First-principles data

According to r²SCAN+rVV10, a surface Pt atom (bonded to 9 Pt, and to N of the adsorbate; 0.1 Å above the adsorbate-free surface's top heavy atom; one of 2 alike) beside the adsorbed product of the step Hf(NMe2)4 → Hf(NMe2)3* + NMe2* on clean Pt(111) (adsorption density 0.94 nm⁻²) (remark: the program warned about the relaxation's electronic state; the product may have lower forms) has a shortest Pt–Pt bond of 2.77 angstrom, a d_max(Pt–Pt) of 2.91 angstrom and a d(Pt–N_ads) of 2.09 angstrom.